Calculated properties

ordered MoAs0.5P1.5 (Cm, monoclinic) by r2SCAN meta-GGA -> work of adhesion to Zn(0001) by r2SCAN 0.63 J/m², wetting ratio with Zn(0001) by r2SCAN 0.804
Nb4Sn3 (I4/mmm) by r2SCAN meta-GGA -> work of adhesion to Zn(0001) by r2SCAN 0.53 J/m², energy of the interface with Zn(0001) by r2SCAN 0.45 J/m², wetting ratio with Zn(0001) by r2SCAN 0.685
ordered Sn0.125Ge0.875 (P-43m, cubic) by r2SCAN meta-GGA -> work of adhesion to Zn(0001) by r2SCAN 1.03 J/m²